First-principles data

| Formula | Symmetry | Functional | Lightness in the CIE L*a*b* color space | Colour parameter a* | CIELAB b* (+ yellow, − blue) | Colour coordinate C* (CIELAB) |
|---|---|---|---|---|---|---|
| NbV2Ir | Ama2 | DFT-r2SCAN | 85 | -1 | 3 | 3 |
| intermetallic Sc2PdCu | Fm-3m, cubic | DFT-r2SCAN | 68 | 12 | 21 | 24 |
| barium scandium chromium oxide (BaScCr2O8) | P-3m1, trigonal | r2SCAN+U | 44 | 2 | -8 | 8 |
| intermetallic In6Ga7 | R-3m, rhombohedral | DFT-r2SCAN | 97 | 0.00 | 0.00 | 0.00 |
| FePd3Cu2 | P4/mmm | DFT-r2SCAN | 84 | 0.00 | 5 | 5 |
| intermetallic Mg14ZrZn | P-6m2, hexagonal | DFT-r2SCAN | 90 | 2 | 0.00 | 2 |
| zirconium monoboride (ZrB) | Pnma, orthorhombic | DFT-r2SCAN | 71 | 0.00 | 0.00 | 0.00 |
| calcium scandium zirconium nitride (CaSc2Zr3N6) | C2/m, monoclinic | DFT-r2SCAN | 33 | 23 | -29 | 38 |
| intermetallic Sm4MgRh | F-43m, cubic | DFT-r2SCAN | 81 | -3 | 2 | 3 |
| nickel tin germanide (Ni9SnGe2) | P4/mmm, tetragonal | DFT-r2SCAN | 86 | -1 | 9 | 9 |
| Y3Rh7Pt2 | R-3m | DFT-r2SCAN | 83 | 1 | 3 | 3 |
| intermetallic Ag3Ga2Al4 | P-1, triclinic | DFT-r2SCAN | 91 | 1 | 1 | 1 |
| Y10Ge3Sb3 | P-62m, hexagonal | DFT-r2SCAN | 71 | 6 | -1 | 6 |
| intermetallic La2Pd9In | Cmmm, orthorhombic | DFT-r2SCAN | 81 | 2 | 3 | 3 |
| intermetallic Pd2Pt6Zn | P42/mnm, tetragonal | DFT-r2SCAN | 88 | 1 | 5 | 5 |
| intermetallic ZrTa5Nb6 | Immm, orthorhombic | DFT-r2SCAN | 73 | 8 | -3 | 9 |
| Cu2Ag5Au4 | P2/m | DFT-r2SCAN | 86 | 3 | 9 | 10 |
| SrPdSb | P-6m2 | r2SCAN+rVV10 | 69 | 2 | -12 | 12 |
| intermetallic NbZn3Ga3 | R-3m, rhombohedral | DFT-r2SCAN | 71 | -3 | -5 | 6 |
| intermetallic Y2Ni3PdGa4 | P-4m2, tetragonal | DFT-r2SCAN | 78 | 1 | 2 | 2 |
| intermetallic NiPt2Cu | R-3m, rhombohedral | DFT-r2SCAN | 85 | 1 | 2 | 2 |
| titanium gallium silicide (Ti4GaSi7) | I-4m2, tetragonal | DFT-r2SCAN | 78 | 0.00 | 2 | 2 |
| barium gold tin antimonide (BaAu4SnSb2) | P4/mmm, tetragonal | r2SCAN+rVV10 | 82 | 1 | 0.00 | 1 |
| intermetallic NiRu2Pt2 | I4/mmm, tetragonal | DFT-r2SCAN | 89 | 0.00 | 1 | 1 |